{"formula": "γ′-tetrairon nitride", "case": "(110) surface, terminated by a half layer of Fe over Fe2N", "xc": "r2SCAN", "isotropic surface stress f (tensile positive) [N/m]": -0.3}
{"formula": "Fe3Co", "sg": "I4/mmm", "case": "(101) surface, terminated by a half layer of Fe over Fe, Fe and Co", "xc": "r2SCAN", "isotropic surface stress f (tensile positive) [N/m]": 1.6}
{"formula": "BaCaZn2Ge2", "sg": "P-3m1", "case": "(10-12) surface, terminated by Ge over Zn", "xc": "r2SCAN", "isotropic surface stress f (tensile positive) [N/m]": 0.8}
{"formula": "Rb2UO2Cl4·2H2O", "sg": "P-1", "case": "(010) surface, ending in Cl over H", "xc": "r2SCAN", "isotropic surface stress f (tensile positive) [N/m]": 0.2}
{"formula": "tetragonal yttrium dicarbide", "sg": "I4/mmm", "case": "(110) surface, terminated by YC2 over YC2", "xc": "r2SCAN", "isotropic surface stress f (tensile positive) [N/m]": 1.4}
{"formula": "Ca2Zn2Bi3", "sg": "C2/m", "case": "(10-1) surface, terminated by Bi over Zn", "xc": "r²SCAN+rVV10", "isotropic surface stress f (tensile positive) [N/m]": 1.2}
{"formula": "Ir3B2", "sg": "Imma", "case": "(013) surface, terminated by a half layer of Ir over B", "xc": "r2SCAN", "isotropic surface stress f (tensile positive) [N/m]": 3.5}
{"formula": "TiNiP", "sg": "Pnma", "case": "(001) surface, terminated by Ni over P", "xc": "r2SCAN", "isotropic surface stress f (tensile positive) [N/m]": 1.9}
{"formula": "TbAu2Si2", "sg": "I4/mmm", "case": "(103) surface, terminated by Au over Si", "xc": "r2SCAN", "isotropic surface stress f (tensile positive) [N/m]": 1.9}
{"formula": "La2NiAl4Ge2", "sg": "I4/mmm", "case": "(103) surface, terminated by La over Al", "xc": "r2SCAN", "isotropic surface stress f (tensile positive) [N/m]": 1.4}
{"formula": "Sr11In3Al4", "sg": "Fm-3m", "case": "(110) surface, ending in 2 In over 2 Sr and 5 Sr", "xc": "r2SCAN", "isotropic surface stress f (tensile positive) [N/m]": 0.4}
{"formula": "Pr2Ni2Sn", "sg": "Immm", "case": "(001) surface, terminated by Pr over Ni2Sn", "xc": "r2SCAN", "isotropic surface stress f (tensile positive) [N/m]": 2.2}
{"formula": "Sr3As4", "sg": "Fdd2", "case": "(010) surface, terminated by SrAs over SrAs2", "xc": "r²SCAN+rVV10", "isotropic surface stress f (tensile positive) [N/m]": 0.7}
{"formula": "BiAuOTe", "sg": "P4/nmm", "case": "(102) surface, ending in AuO over Te", "xc": "r2SCAN", "isotropic surface stress f (tensile positive) [N/m]": 0.1}
{"formula": "CdGa2SnAs4", "sg": "I-42m", "case": "(001) surface, terminated by a half layer of Ga over 2 As", "xc": "r²SCAN+rVV10", "isotropic surface stress f (tensile positive) [N/m]": 0.0}
{"formula": "Ni2GeSi", "sg": "Pmn2_1", "case": "(010) surface, terminated by Ge over 2 Ni", "xc": "r2SCAN", "isotropic surface stress f (tensile positive) [N/m]": 2.9}